1. HCOOH adsorbed on bare wurtzite ZnO(10-10), coverage 0.75 per nm², intact: RPBE-D3//r²SCAN+rVV10 (remark: at best metastable, as a reacted form is lower in r2SCAN+rVV10) adsorption energy (negative if bound) -0.79 eV
2. OH-terminated amorphous InGaZnO4 (6.9 OH nm⁻²), reaction O-InEt2* + H2O → O-InEt(OH)* + C2H6 (co-reactant's ligand exchange; following O-H* + InEt3 → O-InEt2* + C2H6; the grafted In is bonded to two O of the surface), 1.16 nm² cell: transition-state theory on rev-vdW-DF2//r²SCAN+rVV10 (remark: r2SCAN+rVV10 missed its lab check on barriers; one patch of a glass that a learned potential made; other bonds change too; the barrier may be largely the molecule's release from another site) log10 of the pseudo-first-order rate constant (s⁻¹) for reaction of a free site with the gas at 1 Torr and 100 °C -4.9, log10 of the pseudo-first-order rate constant (s⁻¹) for reaction of a free site with the gas at 1 Torr and 200 °C -3.5, log10 of the pseudo-first-order rate constant (s⁻¹) for reaction of a free site with the gas at 1 Torr and 300 °C -2.5, log10 of the pseudo-first-order rate constant (s⁻¹) for reaction of a free site with the gas at 1 Torr and 400 °C -1.8, log10 of the first-order rate constant in s⁻¹ for barrier crossing from the adsorbed state at 100 °C -4.4, log10 of the first-order rate constant in s⁻¹ for barrier crossing from the adsorbed state at 200 °C -0.9
3. 4H-SiC(0001) slab whose top Si atoms each carry one OH, ordered monolayer of the silanetriol C11H24O3Si (O-H* + R-Si(OH)3 → O-Si(OH)2R* + H2O, R = undec-10-enyl), 4.07 molecules per nm², 1 per cell: rev-vdW-DF2 (remark: not checked against measurements; on the hexagonally stacked one of this polytype's two terraces; the silanes aren't cross-linked) ΔE_rxn per molecule (vs uncoated surface + gas, negative if favourable) -1.17 eV, area-normalised energy of reaction between the uncoated substrate and the vapour (negative when exothermic) -4.8 eV/nm²
4. sphalerite-type ZnS(110) with one H2S for each top-layer Zn, one third of them dissociated into SH and H, surface Zn atom (bonded to 3 S, and to N of the adsorbate; 2.0 Å below the adsorbate-free surface's top heavy atom) beside reacted aniline (bonded to the surface, from which H2S came loose), coverage 0.82 per nm²: PBEsol ΔSCF on r²SCAN+rVV10 geometries (remark: its lab check passed, but had no case like this; the surface is metastable, as it has a lower form; other products may be lower) Zn 2p3/2 BE shift from the substrate signal 0.18 eV
5. bare, unpassivated (-111) surface of the monoclinic polymorph of ZrO2, surface O atom (bonded to H and 2 Zr; 0.1 Å above the adsorbate-free surface's top heavy atom) beside reacted EtCOOH (split into C3H5O2 (on Zr) and H (on O)), coverage 0.75 per nm²: HSE06 ΔSCF on r²SCAN+rVV10 geometries (remark: its lab check passed, but had no case like this; other products may be lower) O 1s binding energy (referenced to the vacuum level of the adsorbate-free surface, calibrated to one measured line) 536.91 eV, O 1s BE shift from the substrate signal 1.73 eV
6. extra carbon atom in an interstitial position near the SiO2/SiC(11-20) boundary (4H polytype), 0.7 Å into the 4H-SiC from interface 2, bonded to 1 C + 3 Si at charge +2, bonded to 1 C + 3 Si at charge -2: DFT-HSE06 (remark: one site in one model; a metastable level; includes a wider rearrangement of the stack; the defect moves or rebonds away from this site; not converged with the cell's size; this method missed its lab check; includes rebonding) ΔQ (0/-1) 12.6 amu^½ Å
7. α-Al2O3, Zn_Al-N_O associate, charge +1, spin 1/2, about C1 symmetry, nucleus: Al with 6 O at 1.83 to 1.99 Å, 2.87 Å from the atom with the most spin: r²SCAN on HSE06 geometries (remark: this charge is never the stable one; the isotropic part lacks core polarization) ²⁷Al Fermi contact coupling A_iso 14.6 MHz, ²⁷Al dipolar hyperfine coupling b (A∥ = a_iso + 2b) 2.04 MHz
8. the reaction AlH3(N(CH3)3)* → AlH2(N(CH3)3)* + H* on Al/Ni-terminated NiAl(110) precovered with 1.2 iPr-amd per nm², 1.64 nm² cell, iPr-amd: N,N'-diisopropylacetamidinate: optB88-vdW//rev-vdW-DF2 (remark: the same calculation in rev-vdW-DF2 missed its lab check on clean surfaces' barriers) activation barrier relative to the adsorbed reactant 0.21 eV, apparent activation energy relative to the gas-phase reactant -1.47 eV
9. amorphous In-Zn oxide (In:Zn = 1:3), O atom (bonded to 3 In and 1 Zn at 2.10 to 2.20 Å), defect-free, quenched sample 6: DFT-r2SCAN (remark: such values missed their lab check; a learned potential made the glass) NQCC C_Q for ¹⁷O 2.34 MHz, EFG asymmetry parameter η 0.43
10. amorphous In-Zn oxide (In:Zn = 1:1), O atom (bonded to 2 In and 2 Zn; 3.25 Å from the defect) at interstitial H (charge -1; as a hydroxyl; nearest metals In at 2.6 Å, Zn at 2.6 Å, In at 2.6 Å, In at 2.9 Å and Zn at 2.9 Å): DFT-r2SCAN (remark: not checked against measurements; a learned potential made the glass; metals trap two of the electrons, and in HSE06 such forms are almost never as stable as charge +1; includes a lasting rearrangement of the glass; without the cell's charged background, about 0.2 eV higher per unit of positive charge; with the core hole its sign may differ) initial-state ΔBE(O 1s) vs. the O mean in the defect-free film 0.11 eV, defect-induced initial-state shift in the O 1s binding energy of the same atom 0.18 eV
11. porous organosilicate glass (SiCOH) with a CH3:Si ratio of 2:3 (Si27C18O45H54 model), reaction Si-O + CH3OH → Si-OCH3 + H-O of one molecule with one Si-O bond, at one 1.62 Å bond picked as typical, with the attacked Si bonded to 3 O and 1 C, and the leaving O to 2 Si at an angle of 139° to the bond, in the product: r²SCAN+rVV10 (remark: the glass is a bond-switching model) Si···O separation of the attacked centre and the leaving atom 3.58 Å, Si–O_mol distance at the attacked Si 1.64 Å, separation of the migrating hydrogen from the molecule-derived oxygen 2.65 Å, distance between the leaving O and the transferred H 0.97 Å
12. bare β-Si3N4(10-10), recoil ejection of N from the surface, kick along the outward normal to the N atom, which has 3 N-Si bonds to the surface and lies 0.02 Å below the highest atom, 1.32 nm² cell at 0 K: r²SCAN+rVV10 on r²SCAN geometries (remark: not checked against measurements) neutral N removal energy at frozen geometry 9.92 eV
13. the aqueous cleavage of the Si-O bond of Si(OSiH3)2(CH3)-OSiH3 (a cluster model of a low-k organosilicate) by H3PO4, 3 further explicit waters, etchant at 1 mol/L, associative path: ωB97M-V/C-PCM//B3LYP-D4 (remark: this method missed its lab check; the change with temperature is unreliable) common logarithm of the transition-state theory (TST) rate per bond per second in 1 molar etchant at 80 °C -2.8, common logarithm of the transition-state theory (TST) rate per bond per second in 1 molar etchant at 160 °C -1.9
14. Ni2Al3 (P-3m1, #164), Be dissolved, rich limits set by the pure elements or spontaneous vacancies, ignoring other compounds: RPBE on r²SCAN geometries (remark: the same calculation in r2SCAN missed its lab check; this route is in doubt) equilibrium activation energy for diffusion by the Ni vacancy mechanism, relative to its most stable site (Ni-rich limit) 5.65 eV, equilibrium activation energy Q for diffusion via Al vacancies in the Ni-rich limit, measured from its lowest-energy site 2.77 eV, equilibrium activation energy Q for diffusion via Ni vacancies in the Al-rich limit, measured from its lowest-energy site 2.73 eV, equilibrium activation energy for diffusion by the Al vacancy mechanism, relative to its most stable site (Al-rich limit) 4.81 eV
15. Pd(111) with a terrace F density of 1.0 per nm², etch step *PdF + *F → PdF2(g) (the Pd is an adatom, and takes F from the terrace), 1.05 nm² cell: r²SCAN+rVV10 (remark: not checked against measurements; r2SCAN+rVV10's magnetism here may be an artefact) energy change of the surface reaction up to the adsorbed products, without desorption -0.70 eV
16. perovskite-phase BaZrO3 with Ca occupying 1 of the Ba sites in 8 formula units, stress-free, space group Pm, pseudocubic axes a ≤ b ≤ c: DFT (LDA) (remark: not checked against measurements; the perovskite cell's tilts and polarity may come from its cation order) mean bridging-anion bond angle between neighbouring octahedra 167.3 degrees, maximum deviation of the cell angles from 90° 0.1 degrees
17. reaction Rh(cod)(Cp)* → Rh(cyclo[CH2CH2CHCHCH2CHCHCH])(Cp)* + H* on Rh(211) precovered with 1.1 (Cp) per nm², 1.78 nm² cell, cod: 1,5-cyclooctadiene: r²SCAN+rVV10//rev-vdW-DF2 (remark: the same calculation in rev-vdW-DF2 missed its lab check on clean surfaces' barriers; an adsorbate's ring lies on the surface, and has nearly left its metal; the slab's lower magnetic state isn't used) activation barrier relative to the adsorbed reactant 0.72 eV
18. hexagonal La2O3 (P-3m1), Hf on La's site next to Hf on La's site, charge -1, spin 1/2, about C1 symmetry, nucleus: La with 7 O at 2.35 to 3.13 Å, 3.65 Å from the atom with the most spin: DD-PBE0 on HSE06 geometries (remark: this charge is never the stable one; the cell is far too small for this state; the isotropic part lacks core polarization) isotropic HFCC for lanthanum-139 48.5 MHz, anisotropic ¹³⁹La hyperfine coupling constant b (A∥ = a + 2b) 8.17 MHz
19. solid Cr(C8H11N)(CO)3 (C8H11N has SMILES CN(C)c1ccccc1), molecular crystal, space group P-1, 4 formula units per primitive cell: PBE0-D4//rev-vdW-DF2 (remark: the same calculation in rev-vdW-DF2 missed its lab check on differences between like compounds) static-lattice sublimation energy 113.7 kJ mol⁻¹, solid-to-gas enthalpy change at 298 K 107.4 kJ mol⁻¹, dispersion component (D4) of the static energy of sublimation 95.4 kJ mol⁻¹
20. In-doped anatase TiO2 with 1 In on the Ti sublattice and 1 H at interstitial sites per 16 f.u., lowest arrangement found, stress-free: HSE06 on r²SCAN+rVV10 geometries (remark: the same calculation in r2SCAN+rVV10 missed its lab check; the rutile cell can't hold a distortion that may lower it; these methods wrongly put other TiO2 phases below rutile) ΔE_tot w.r.t. the rutile-type phase -66.3 meV per formula unit
21. gaseous As(CF3)2, name: bis(trifluoromethyl)arsenic: G0W0@ωB97X-D3(BJ)//ωB97X-D3(BJ) (remark: not checked against measurements) binding energy of occupied level 1 counted down from the HOMO, degenerate levels counted once 10.3 eV, binding energy of occupied level 2 counted down from the HOMO, degenerate levels counted once 11.6 eV, binding energy of occupied level 3 counted down from the HOMO, degenerate levels counted once 11.9 eV, binding energy of occupied level 4 counted down from the HOMO, degenerate levels counted once 12.7 eV, binding energy of occupied level 5 counted down from the HOMO, degenerate levels counted once 15.5 eV, binding energy of occupied level 6 counted down from the HOMO, degenerate levels counted once 16.0 eV
22. V adatom on V(110): DFT-PBEsol (remark: functionals disagree on its spin) minimum adatom–V distance in the ground-state adsorption geometry 2.25 Å, perpendicular height over the clean surface's highest atom, in the most favorable site 1.64 Å, Bader charge at the preferred adsorption site 0.00 e, adatom spin moment magnitude (Hirshfeld) at the preferred adsorption site 1.46 Bohr magnetons
23. amorphous indium gallium zinc oxide with an atomic ratio of In:Ga:Zn = 10:1:1, In atom (bonded to 5 O; 3.34 Å from the defect) at an O vacancy with one H 3.1 Å away (charge -1; as H on metal; the missing O was bonded to 4 In; the metals nearest to the vacant site are In at 1.7 Å, In at 1.9 Å, In at 2.2 Å, In at 3.1 Å and In at 3.7 Å): DFT-r2SCAN (remark: such values missed their lab check, which had only other elements; a learned potential made the glass; it may ionize in a larger cell; metals trap two of the electrons, and in HSE06 such forms are almost never as stable as charge +1) ¹¹⁵In quadrupolar coupling constant C_Q -213 MHz, EFG asymmetry parameter η 0.40
24. TiSi (Pnma, #62), vacancy-mediated migration of Re, on Ti's site, paired with a vacancy of Ti, axes b < c < a, rich limits set by the pure elements or spontaneous vacancies, ignoring other compounds: RPBE on r²SCAN geometries (remark: the same calculation in r2SCAN missed its lab check; diffusion in real samples may be far faster) activation energy of diffusion with equilibrium vacancies, Ti-rich 5.94 eV, activation energy of diffusion with equilibrium vacancies, Si-rich 4.46 eV